Pm-3m ThRh3(100) on P-62m CaAgP(10-10) | r2SCAN+rVV10 with HSE06 band edges (remark: this method failed a lab check: a barrier's change between two metals on one substrate) | Schottky barrier height for electrons: 0.17 eV | Schottky barrier height for holes: -0.03 eV
AlF3(01-12) (R-3c) on top of TiC(100) (Fm-3m) | r2SCAN+rVV10 (remark: this method missed its lab check) | optical dielectric constant of the film along the surface normal: 1.98
KNbO3/AgTaO3 heterojunction on KNbO3(001) | a dielectric-dependent hybrid with spin–orbit coupling (remark: this method failed a lab check: barrier for electrons) | conduction band step from KNbO3 to AgTaO3: 0.818 eV
amorphous Ho2Mg2O5 on monolayer MoSe2 | DFT-r2SCAN (remark: a learned potential made the glass; this method failed its lab check) | density of the insulating layer: 6.419 g/cm³ | insulator's high-frequency relative permittivity ε∞: 3.458
NdTe(100) (Fm-3m) on top of LaBO3(101) (Pnma) | r2SCAN+rVV10 | minimum distance across the interface d_min: 2.36 Å | interfacial dipole: 1.50 eV
GaAsSb (Sb fraction 0.3125)/In0.125Ga0.875As0.875Sb0.125 heterojunction on AlAs(001) | HSE06 with spin–orbit coupling | conduction band step from GaAs0.6875Sb0.3125 to In0.125Ga0.875As0.875Sb0.125: -0.226 eV | valence band step from In0.125Ga0.875As0.875Sb0.125 to GaAs0.6875Sb0.3125: 0.206 eV | theoretical band gap of GaAs0.6875Sb0.3125: 0.900 eV | theoretical band gap of In0.125Ga0.875As0.875Sb0.125: 0.880 eV
C49-TiSi2/Si(110) stack, with La segregated at the interface | DFT-r2SCAN | interface energy per unit area: 0.83 J/m²
Sr3BiN(110) (Pm-3m) covered by Tm2O3(110) (Ia-3) | r2SCAN+rVV10 with HSE06 band edges (remark: 4f levels left out) | valence band step from Sr3BiN to Tm2O3: -4.34 eV | conduction band step from Sr3BiN to Tm2O3: 0.58 eV
Cmcm ScSi(010) on I-42d CuAlTe2(110) | r2SCAN+rVV10 (remark: this method failed a lab check: work of separation) | work of separation per unit area: 1.14 J/m²
Zr in place of Ni at the interface of NiSi(100) on Si(111), 1.3×10¹⁴ per cm² | DFT-HSE06 (remark: another sort of site lies lower; an idealized interface; the same calculation in r2SCAN failed its lab check) | electron Schottky barrier height shift, doped minus undoped: 0.08 eV
TaIr3(111) (Pm-3m) on top of SiS2(100) (Ibam) | r2SCAN+rVV10 | minimum distance across the interface d_min: 2.28 Å | interfacial dipole: 0.38 eV
crystalline NbC deposited on Al2O3 | DFT-r2SCAN (remark: a learned potential made the glass; this method failed its lab check) | effective metal work function: 4.055 eV
Cu2ZnSiS4(010) (Pmn2_1) on top of Cd2GeAs4(100) (Pnma) | r2SCAN+rVV10 | work of separation per unit area: 0.61 J/m² | minimum distance across the interface d_min: 2.37 Å | interfacial dipole: 0.07 eV
MoS2(0001) (R3m) on top of GaSb(111)A (F-43m) | r2SCAN+rVV10 | work of separation per unit area: 0.36 J/m² | minimum distance across the interface d_min: 3.18 Å | interfacial dipole: 0.79 eV
Ni3Si/GaN(0001) stack | DFT-r2SCAN | interface energy per unit area: 1.92 J/m²
YSi/F-terminated diamond(110) stack | r2SCAN with HSE06 band edges (remark: this method failed its lab check) | Schottky barrier height for electrons: 2.87 eV | Schottky barrier height for holes: 2.42 eV
2L-GePSe | r2SCAN+rVV10 (remark: this method failed a lab check: work of separation) | separation energy per unit area: 0.257 J/m²
Hf2Sc2O7/GaN insulator-semiconductor interface | dielectric-dependent PBE0 (remark: a learned potential made the glass) | theoretical insulator band gap: 6.078 eV
Ta2C/N-terminated diamond(111) stack | DFT-r2SCAN | interface energy per unit area: 2.82 J/m²
Ca4Sb2O(001) (I4/mmm) on top of BaS(100) (Fm-3m) | r2SCAN+rVV10 | work of separation per unit area: 1.05 J/m² | minimum distance across the interface d_min: 2.87 Å | interfacial dipole: 1.49 eV
Ir2Si/Si(001) stack, with Sr segregated at the interface | DFT-r2SCAN | interface energy per unit area: -0.21 J/m²
InBO3(10-14) (R-3c) covered by OsP2(010) (Pnnm) | r2SCAN+rVV10 with HSE06 band edges | valence band step from InBO3 to OsP2: 1.68 eV | conduction band step from InBO3 to OsP2: -1.71 eV
MnPS3(001) (C2/m) on top of Cu2HgSiS4(110) (Pmn2_1) | r2SCAN+rVV10 | work of separation per unit area: 0.24 J/m² | minimum distance across the interface d_min: 3.19 Å | interfacial dipole: -0.22 eV
Ca3SiO(001) (Pnma) covered by VIr3(110) (Pm-3m) | r2SCAN+rVV10 with HSE06 band edges (remark: this method failed a lab check: a barrier's change between two metals on one substrate) | Schottky barrier height for electrons: 0.62 eV | Schottky barrier height for holes: -0.06 eV
Cd(0001)–C(110) (diamond structure) interface | r2SCAN+rVV10 | interlayer distance at the interface: 2.44 Å
RhSi/diamond(111) stack | r2SCAN with HSE06 band edges (remark: this method failed its lab check) | Schottky barrier height for electrons: 4.41 eV | Schottky barrier height for holes: 0.88 eV
NiP3 on Si(110) | DFT-r2SCAN | interface energy per unit area: 0.49 J/m²
Ga_Si substitutional impurity at the NiSi(212)∥Si(001) interface, 1.69×10¹⁴ cm⁻² | DFT-r2SCAN (remark: an idealized interface; this method failed its lab check) | electron Schottky barrier height shift, doped minus undoped: 0.00 eV
Si3Ge(112) (P-4m2) [diamond structure (110)] on top of Cu2S(100) (P4_32_12) | r2SCAN+rVV10 | work of separation per unit area: 1.31 J/m² | minimum distance across the interface d_min: 2.20 Å | interfacial dipole: -0.17 eV
Rh/Si(001) stack | DFT-r2SCAN | interface energy per unit area: -3.94 J/m²
TaO2(100) (P4_2/mnm) on top of BN(0001) (P6_3/mmc) | r2SCAN+rVV10 (remark: this method failed a lab check: work of separation) | work of separation per unit area: 0.25 J/m²
HgCdTe (Hg fraction 0.5625)/CdSeTe (Te fraction 0.9375) heterojunction on CdTe(001) | HSE06 with spin–orbit coupling | conduction band step from Hg0.5625Cd0.4375Te to CdSe0.0625Te0.9375: 0.592 eV | valence band step from CdSe0.0625Te0.9375 to Hg0.5625Cd0.4375Te: 0.291 eV | theoretical band gap of Hg0.5625Cd0.4375Te: 0.315 eV | theoretical band gap of CdSe0.0625Te0.9375: 1.199 eV